Computed values

Calculations on the gas-phase ion-pair formation e⁻ + InBr2I → InBrI⁺ + Br⁻ + e⁻ with ωB97M-V//ωB97X-D3(BJ) (remark: not checked against measurements) yield a thermodynamic threshold (T = 0 K) of 7.44 eV.

With CCSD(T)//ωB97X-D3(BJ), we obtain for the gas-phase dissociative ionization e⁻ + Ru(C4H6) → Ru⁺ + 1,3-C4H6 + 2 e⁻ (ligand: butadiene) (remark: not checked against measurements; a large triples correction; an atom's spin-orbit lowering may be too small) a thermodynamic threshold (T = 0 K) of 9.68 eV.

Calculations on Ta(CH3)2(NH3)Cl2* decomposition to Ta(CH3)(NH3)Cl2* and CH3* over the N-terminated (10-11) facet of epsilon-TaN with RPBE//rev-vdW-DF2 (remark: this method puts whole depositions too far uphill) yield a reaction energy with each species adsorbed separately of -0.57 eV.

With rev-vdW-DF2, we obtain for Pb atom occupying the B lattice site of a freestanding h-BN single layer (remark: the conduction band edge is a weakly bound state; such values missed their lab check) a donor ionization energy (+/0) of 4.75 eV and a (0/-) CTL below the CBM of 2.85 eV.

With rev-vdW-DF2, we obtain for HCHO* → HCO* + H* on Ru(10-11) a r(C···H) of the scissile bond in the transition structure of 1.53 Å, a modulus of the imaginary harmonic frequency of the transition structure on a rigid slab of 759 cm^-1, a net Bader charge of the adsorbate at the transition state of -0.72 e and a ΔE_ZPE‡ for the forward reaction of -0.09 eV.

Calculations on O_i in a-In-Ga-Zn-O (In:Ga:Zn = 5:1:6) (at a site where it rests at charge 0 as a peroxide ion, with O bonded to Zn at 2.00 Å, In at 2.18 Å, and O bonded to Zn at 2.05 Å, In at 2.20 Å, In at 2.34 Å, Fermi level at the conduction band minimum, against ½O2) with DD-PBE0 (remark: a learned potential made the glass; not checked against measurements, and a related check on crystals missed; one site in one model; includes a lasting rearrangement of the glass) yield a formation energy of the defect in the -2 charge state of -1.38 eV.

With r2SCAN, we obtain for Mn at the Rh(111)/α-quartz SiO2(0001) coincidence interface with O-terminated SiO2 (solute at its lowest-energy site, one per 0.81 nm², with SiO2 strained -1.5% and -1.5% to fit a 13:4 surface-cell match at 13.9° rotation) (remark: an idealized interface, with no sites tried inside the SiO2) a shortest Mn-O distance from the solute of 1.94 Å, a shortest Mn-Rh distance from the solute of 2.68 Å, a Bader charge of solute Mn of 1.22 e, a Hirshfeld magnetic moment of the Mn solute of 3.83 μ_B and a Mn solute Voronoi volume of 13.1 Å^3.

Calculations on a surface Si atom (bonded to 4 Ni and Si, and to Cl of the adsorbate; 0.1 Å above the adsorbate-free surface's top heavy atom) beside reacted SiMeCl3 (split into CH3Cl2Si (on Ni and Si) and Cl (on Si)) on bare NiSi(010), in the setting Pnma, whose b is the shortest axis (coverage 0.89 per nm²) with r2SCAN+rVV10 (remark: the thin slab distorts; the surface is metastable, as it has a lower form; other products may be lower) yield a d_min(Si–Ni) of 2.26 Å, a longest Si-Ni bond distance of 2.45 Å, an interatomic distance between bonded Si atoms of 2.47 Å and a silicon–chlorine bond distance to the adsorbate of 2.11 Å.

Calculations on the initial uptake of tetrakis(dimethylamido)hafnium after the inhibitor N,N-dimethylaniline (100 Pa; a full layer wherever it stays) on bare W(110) versus amorphous Si3N4 with 4.3 NH2 and 4.3 NH per nm² (precursor at 10 Pa) with transition-state theory on optB88-vdW//r2SCAN+rVV10 (no better than guessing on published processes) (remark: r2SCAN+rVV10 missed its lab check on sticking probabilities; first steps on ideal surfaces, not a film's selectivity; one patch of a glass that a learned potential made; the slab has a lower form; this approach missed its lab check on selectivity; uptake on W(110) is rough) yield a log10 of the uptake rate ratio of W(110) to Si3N4 at 150 °C of -14.5, a log10 of the uptake rate ratio of W(110) to Si3N4 at 250 °C of -12.1 and a log10 of the uptake rate ratio of W(110) to Si3N4 at 350 °C of -10.2.

Calculations on an O atom (bonded to 1 In and 3 Zn at 1.98 to 2.11 Å) in amorphous In-Zn-O with In:Zn = 1:5 (defect-free quenched configuration #2) with r2SCAN with semicore states (remark: such values missed their lab check; a learned potential made the glass) yield a ¹⁷O quadrupole coupling constant (C_Q) of -2.50 MHz.

Calculations on the aqueous equilibrium [TeO(OH)5]⁻ + C6H8O7 ⇌ [Te(C6H5O7)(OH)4]⁻ + 2 H2O (ligand, in any protonation state: citrate) with PBE0-D3(BJ)/SMD//B3LYP-D4 with 12 explicit outer waters (remark: not checked against measurements, and ωB97M-V/SMD's mean absolute error on binding constants is 1.8 log units) yield a log_10 K (25 °C) of 3.9.

With r2SCAN+rVV10//rev-vdW-DF2, we obtain for CH3CH(CH3)NH surface species on a NiSi2(111) slab with silicon termination (remark: the same calculation in rev-vdW-DF2 missed its lab check) an E_form (ref. CH4(g), NH3(g), H2(g)) of 1.13 eV.

With rev-vdW-DF2, we obtain for the step in which adsorbed Ta(CH3)3Cl2 and adsorbed AlH(CH3)2 react to give adsorbed Ta(CH3)3Cl and adsorbed AlH(CH3)2Cl on Al-terminated Al3Ta(110) (remark: this method missed its lab check; an adsorbed state has a lower form, perhaps behind a barrier; DFT didn't follow the whole path) a ΔE‡ from the separately adsorbed reactants of 0.62 eV.

Calculations on the product complex of the gas-phase reaction Si(CH3)2(N(CH3)2)2 + HOSiH2OSiH2OH → Si(CH3)2(N(CH3)2)(OSiH2OSiH2OH) + HN(CH3)2 (singlet; second reactant: a molecular model of a pair of neighbouring silanols; surface modeled: silica) with ωB97X-D3(BJ) yield a d(Si–N) for the bond broken by the reaction of 3.76 Å, a bond order (Mayer) of the Si–N bond broken on going from reactants to products of 0.00, a d(H–O) for the bond broken by the reaction of 2.82 Å, a bond order (Mayer) of the H–O bond broken on going from reactants to products of 0.00, a r(Si–O) for the bond made in the reaction of 1.65 Å and a Mayer bond index of the Si-O bond that the reaction creates of 1.06.

With HSE06, we obtain for V_O–H complex near the a-HfO2/a-In2O3 interface (a-In2O3 side of interface 1, d = 1.3 Å) (remark: one site in one model; shallow levels aren't counted; the passivant doesn't stay bonded at the defect; its depth differs with its charge) a thermodynamically stable charge state for all Fermi levels in the gap of amorphous In2O3 of 3 e.

Calculations on polar orthorhombic (Pca2_1) ZrO2, La on 6.25% of cation sites, Si on 3.12% of cation sites, compensating O vacancies on 1.56% of O sites (no applied stress, one quasirandom Zr29La2SiO63 supercell, single-domain homogeneous reversal, Pbcm-mediated, O crossing from one side of the cation planes to the other) with PBEsol (remark: the same calculation in r2SCAN+rVV10 missed its lab check; real films switch at far lower fields) yield an intrinsic Ec from the steepest slope of the path (forward) of 17.3 MV/cm and an Ec,int from the path's maximum slope, backward direction of 14.3 MV/cm.

With transition-state theory on rev-vdW-DF2//r2SCAN+rVV10, we obtain for the reaction O-H* + HfCp(NMe2)3 → O-Hf(C5H5)(NMe2)2* + HNMe2 (HfCp(NMe2)3 = (cyclopentadienyl)tris(dimethylamido)hafnium) at a full inhibitor layer of bis(dimethylamino)dimethylsilane (bound by SiMe2(NMe2)2 + H* → SiC4H12N* + C2H7N; 2.1 per nm²), less one molecule per cell, on amorphous SiO2 with 4.1 OH/nm² (1.45 nm² slab cell, gas phase at 10 Pa) (remark: not checked against measurements; one patch of a glass that a learned potential made; the reference layer relaxed to a lower form; the slab has a lower form; with estimated vibrations) an Arrhenius activation energy of the reaction from the adsorbed state at 250 °C of 0.18 eV, a log10 of the first-order rate constant for reaction of the adsorbed species, in s⁻¹, at 250 °C of 10.6, a lg(k_rev/s⁻¹), T = 250 °C of 6.2 and a log10 γ (γ = reaction probability per collision) at 250 °C of -1.9.

Calculations on a Zn atom (bonded to 4 O; 3.53 Å from the defect) at an O vacancy holding two H (charge 0; as two H on metals; the missing O was bonded to 2 In and 1 Ga; nearest metals In at 2.0 Å, Ga at 2.0 Å, In at 2.9 Å, Ga at 3.6 Å and Ga at 3.9 Å) in InGaZnO4 with an amorphous structure with r2SCAN (remark: such values missed their lab check; a learned potential made the glass; includes a lasting rearrangement of the glass) yield a ⁶⁷Zn quadrupolar coupling constant C_Q of 20.8 MHz and an EFG asymmetry parameter η of 0.15.

With r2SCAN, we obtain for a Zn atom (bonded to 4 O and 1 H; to 5 O without the defect; 1.90 Å from the defect) at an O vacancy holding one H (charge -1; as H on metal; the missing O was bonded to 3 In and 1 Zn; nearest metals In at 1.7 Å, Zn at 2.1 Å, In at 2.5 Å, In at 2.6 Å and In at 3.4 Å) in amorphous phase of In-Ga-Zn-O with 5:1:3 cation stoichiometry (remark: such values missed their lab check; a learned potential made the glass; it may ionize in a larger cell; metals trap two of the electrons, and in HSE06 such forms are almost never as stable as charge +1) a ⁶⁷Zn quadrupolar coupling constant C_Q of -23.0 MHz and an EFG asymmetry parameter η of 0.80.

Calculations on the reaction [C4H9O3P]H* + MoO2Cl2 → [C4H9O3P]MoOCl2(OH)* at a full inhibitor layer of butylphosphonic acid (bound by BuPO3H2 + OH* → PC4H10O3* + H2O; 5.4 per nm²) on amorphous Al2O3 with 7.2 OH/nm² (simulation cell cross-section 1.11 nm²) with HSE06-D3(BJ)//r2SCAN+rVV10 (remark: not checked against measurements; one patch of a glass that a learned potential made; the reference layer relaxed to a lower form; the slab has a lower form) yield a reaction energy from the separated reactants to the adsorbed products of -0.04 eV.

With RPBE on rescaled r2SCAN geometries, we obtain for a self-supporting film (orientation (11-20), thickness 1.1 nm) of osmium (P63/mmc) (8 monolayers) (remark: the relaxation wasn't fully converged; functionals differ widely on its moments) a density of states at the Fermi level of 1.20 states/(eV atom).

With transition-state theory on ωB97M-V//r2SCAN+rVV10, we obtain for the reaction Mo(cht)(CO)3 → Mo(cht)(CO)2* + CO (Mo(cht)(CO)3 = tricarbonyl(cycloheptatriene)molybdenum) on amorphous Ta2O5 with 4.7 OH/nm² (1.27 nm² slab cell, gas phase at 10 Pa) (remark: r2SCAN+rVV10 missed its lab check on sticking probabilities; one patch of a glass that a learned potential made; other bonds change too; the slab has a lower form) a log₁₀ of the net reaction rate per surface site (s⁻¹) at 150 °C, side reactions ignored of -6.5, a log₁₀ of the net reaction rate per surface site (s⁻¹) at 250 °C, side reactions ignored of -4.8, a log₁₀ of the net reaction rate per surface site (s⁻¹) at 350 °C, side reactions ignored of -4.4 and a log₁₀ of the net reaction rate per surface site (s⁻¹) at 450 °C, side reactions ignored of -4.2.

With CCSD(T)//ωB97X-D3(BJ), we obtain for the dissociative attachment process e + SiH2ClI → H + SiHClI⁻ in the gas phase (remark: not checked against measurements) a thermodynamic threshold (T = 0 K) of 1.20 eV.

Calculations on the gas-phase dissociative ionization e⁻ + ZrCl2(NMe2)2 → ZrCl(NMe2)2⁺ + Cl + 2 e⁻ with ωB97M-V//ωB97X-D3(BJ) (remark: not checked against measurements) yield a thermodynamic threshold (T = 0 K) of 11.17 eV.